SiSe in Cmc21 by r2SCAN+rVV10 → density 3.64 g/cm³, energy above competing phases 47 meV/atom, cohesive energy 4.09 eV/atom
cubic MnSrO3 by r2SCAN meta-GGA → density 5.81 g/cm³, energy above competing phases 38 meV/atom, cohesive energy 5.30 eV/atom
ThPtP (thorium platinum phosphide) in P-6m2 by r2SCAN meta-GGA → density 12.40 g/cm³, energy above competing phases -33 meV/atom, cohesive energy 6.50 eV/atom, states at Fermi level 0.68 per eV per atom
CaNi4As2 in P42/mnm by r2SCAN meta-GGA → density 7.22 g/cm³, energy above competing phases 16 meV/atom, cohesive energy 4.31 eV/atom, states at Fermi level 0.70 per eV per atom
intermetallic Fe2Co3Al in P-3m1 by DFT (PBEsol) → density 7.85 g/cm³, energy above competing phases 8 meV/atom, states at Fermi level 0.40 per eV per atom
FeAlSi (iron aluminum silicide) in I4mm by r2SCAN meta-GGA → density 5.08 g/cm³, energy above competing phases 39 meV/atom, cohesive energy 4.54 eV/atom, states at Fermi level 0.18 per eV per atom
Ba10Cu5O17 (barium copper oxide) in P-1 by r2SCAN meta-GGA → density 6.24 g/cm³, energy above competing phases 40 meV/atom, cohesive energy 4.84 eV/atom, states at Fermi level 0.26 per eV per atom
Hf2Al4C5 (hafnium aluminum carbide) in R-3m by r2SCAN meta-GGA → density 6.71 g/cm³, energy above competing phases 19 meV/atom, cohesive energy 6.45 eV/atom, states at Fermi level 0.16 per eV per atom
Zn5TeS4 in I-4m2 by r2SCAN meta-GGA → density 4.56 g/cm³, energy above competing phases 41 meV/atom, cohesive energy 3.00 eV/atom
HfMnSi in Pnma by r2SCAN meta-GGA → density 9.26 g/cm³, energy above competing phases -89 meV/atom, cohesive energy 5.50 eV/atom, states at Fermi level 0.24 per eV per atom
intermetallic MnCu3 in Pm-3m by r2SCAN meta-GGA → density 8.23 g/cm³, energy above competing phases 51 meV/atom, cohesive energy 3.72 eV/atom, states at Fermi level 0.45 per eV per atom
intermetallic CoNi in R-3m by r2SCAN meta-GGA → density 9.22 g/cm³, energy above competing phases 40 meV/atom, cohesive energy 4.67 eV/atom, states at Fermi level 1.00 per eV per atom
intermetallic SrHgSn in P63mc by r2SCAN+rVV10 → density 7.88 g/cm³, energy above competing phases -40 meV/atom, cohesive energy 2.70 eV/atom, states at Fermi level 0.08 per eV per atom
KCaCl3 in Pnma by r2SCAN+rVV10 → density 2.21 g/cm³, energy above competing phases -6 meV/atom, cohesive energy 4.04 eV/atom; vs experiment: density 2.16 g/cm³ (chlorocalcite (orthorhombic))
GaTi3N2 (gallium titanium nitride) in P63/mmc by r2SCAN meta-GGA → density 5.68 g/cm³, energy above competing phases 21 meV/atom, cohesive energy 5.93 eV/atom, states at Fermi level 0.58 per eV per atom
Cd2Hg2TeSe3 in C2 by r2SCAN+rVV10 → density 6.83 g/cm³, energy above competing phases 35 meV/atom, cohesive energy 2.28 eV/atom
Gd2Co7-type Ni7Y2 by r2SCAN meta-GGA → density 7.86 g/cm³, energy above competing phases -2 meV/atom, cohesive energy 4.87 eV/atom, states at Fermi level 0.76 per eV per atom
intermetallic HfZr2Ni in Cmcm by r2SCAN meta-GGA → density 8.88 g/cm³, energy above competing phases 21 meV/atom, cohesive energy 5.83 eV/atom, states at Fermi level 1.09 per eV per atom
HgWO4 (mercury tungsten oxide) in C2/c by r2SCAN+U → density 9.08 g/cm³, energy above competing phases 6 meV/atom; vs experiment: density 9.212 g/cm³ (monoclinic)
Ni2V2O7 (nickel vanadium oxide) in P21/c by r2SCAN+U → density 4.40 g/cm³, energy above competing phases -5 meV/atom
L10 PtNi by r2SCAN meta-GGA → density 16.06 g/cm³, energy above competing phases -14 meV/atom, cohesive energy 5.30 eV/atom, states at Fermi level 1.01 per eV per atom
HfTi3N4 in R-3m by r2SCAN meta-GGA → density 7.82 g/cm³, energy above competing phases 34 meV/atom, cohesive energy 6.85 eV/atom, states at Fermi level 0.39 per eV per atom
C15b Cu5Zr by r2SCAN meta-GGA → density 8.52 g/cm³, energy above competing phases 1 meV/atom, states at Fermi level 0.63 per eV per atom
As4S4 in C2/c by r2SCAN+D4 → density 3.50 g/cm³, energy above competing phases -7 meV/atom; vs experiment: As4S4 (realgar, P21/c): density 3.56 g/cm³ (298 K)
ScIn3S6 in I41/amd by r2SCAN+rVV10 → density 4.13 g/cm³, energy above competing phases 26 meV/atom, cohesive energy 4.17 eV/atom
G-phase Co16Zr6Ge7 by r2SCAN meta-GGA → density 8.56 g/cm³, energy above competing phases 37 meV/atom, cohesive energy 5.12 eV/atom, states at Fermi level 0.40 per eV per atom
312 MAX phase Ti3GeC2 by r2SCAN meta-GGA → density 5.42 g/cm³, energy above competing phases -9 meV/atom, cohesive energy 6.48 eV/atom, states at Fermi level 0.33 per eV per atom; vs experiment: density 5.6 g/cm³ (312 MAX phase)
intermetallic Mn3Fe5 in Pmm2 by r2SCAN meta-GGA → density 7.27 g/cm³, energy above competing phases 143 meV/atom, cohesive energy 3.98 eV/atom, states at Fermi level 0.65 per eV per atom
Y3ScO6 in Ia-3 by r2SCAN meta-GGA → density 4.79 g/cm³, energy above competing phases 29 meV/atom, cohesive energy 7.19 eV/atom
intermetallic MnRuSn4 in I422 by r2SCAN meta-GGA → density 8.71 g/cm³, energy above competing phases 40 meV/atom, cohesive energy 3.83 eV/atom, states at Fermi level 0.44 per eV per atom
NaOsO3 (sodium osmium oxide) in Pnma by r2SCAN meta-GGA → density 8.04 g/cm³, energy above competing phases 5 meV/atom, cohesive energy 4.96 eV/atom
intermetallic Sm2Ir2Al in Immm by r2SCAN meta-GGA → density 11.28 g/cm³, energy above competing phases -13 meV/atom, states at Fermi level 0.53 per eV per atom